DFT results

At the hybrid DFT (HSE06) level, the point defect Li$_{\mathrm{C}}$ in diamond (C) (charge -1, spin 1, about Cs symmetry, nucleus: C with 4 C at 1.53 to 1.55 Å, 4.48 Å from the atom with the most spin, mean of 2 alike) shows a ¹³C isotropic hyperfine parameter a$_{iso}$ of 8.69 MHz, a ¹³C anisotropic hyperfine parameter b (A∥ = a + 2b) of 1.51 MHz, a Voronoi atomic spin population ρ of 0.021 electrons, a s contribution to the site's PAW-sphere spin magnetisation of 0.003 electrons and a spin-up minus spin-down p occupation in the atom's PAW sphere of 0.014 electrons. According to r2SCAN on HSE06 geometries, the Mg$_{\mathrm{Si}}$–Si$_{\mathrm{C}}$ complex in 4H-SiC (4H polytype, charge +1, spin 1/2, on the hexagonal site of Si and the quasi-cubic site of C, about Cs symmetry, nucleus: C with 3 Si at 1.87 to 1.99 Å and 1 Mg at 2.14 Å, 2.33 Å from the atom with the most spin, mean of 2 alike) (remark: this charge is never the stable one; in a test radical the isotropic part was over 25% off the all-electron value) has a ¹³C isotropic hyperfine parameter a$_{iso}$ of 42.5 MHz and a ¹³C anisotropic hyperfine parameter b (A∥ = a + 2b) of 7.12 MHz.